According to rMS-RPBEl, tetragonal Ti2CrMo (P4/mmm, no. 123) has a DOS near E_F (about ±0.2 eV) of 1.023 states/eV per atom, an average v_F of 3.493 10⁵ m/s, a spin polarization near the Fermi level of -22.41 % and a maximum site-projected spin moment of 2.592 Bohr magnetons.
According to LDA, orthorhombic Rb2PtBrCl2I (Amm2, no. 38) has an electron effective mass m* of 0.67 m_e.
According to r2SCAN+rVV10, TiTaMoCo (Imm2) has a DOS near E_F (about ±0.2 eV) of 0.835 states/eV per atom, an average v_F of 3.149 10⁵ m/s, a spin polarization near the Fermi level of 24.66 % and a maximum site-projected spin moment of 1.525 Bohr magnetons.
According to B1WC, rhombohedral PbHfS3 (R3c, no. 161) (-2.4% isotropic strain within the (0001) plane) has a calculated electronic band gap of 1.79 eV.
According to SevenNet-0 (machine-learned potential), tetragonal Y6Al2CN (P4/mmm, no. 123) (remark: without LO-TO splitting) has a highest optical phonon frequency at Γ of 465 cm-1.
At the r2SCAN+rVV10 level, Mo2FeTe4 (P-1) (remark: doubtful: it includes the strain energy of another functional's geometry) shows a ΔH_f of -0.19 eV atom⁻¹.
At the WC level, Ga3BN3As (Cm) (at 9 GPa) shows a calculated electronic band gap of 0.00 eV.
At the r²SCAN level, monoclinic ordered In0.625Ga0.375As (C2/m, no. 12) (fixed In5Ga3Sb8 cell) shows a DOS near E_F (about ±0.4 eV) of 0.412 states/eV per atom.